Simulation summary

Compound, Space group, Method, Remark, Highest phonon wavenumber at q = 0 (without LO–TO splitting) [cm^-1]
PdNiGe₂ (palladium nickel germanide), "P2₁/m, No. 11", MACE-MPA-0 (machine-learned potential), without LO-TO splitting, 232
LaYBC₂, "I4mm, No. 107", PET-OMat-S (machine-learned potential), without LO-TO splitting, 1267
Sn₂PtS₆ (tin platinum sulfide), "C2/m, No. 12", MACE-MPA-0+D3(BJ) (machine-learned potential), without LO-TO splitting, 331
ScPtNiSn, F-43m, PET-OMat-S (machine-learned potential), without LO-TO splitting, 215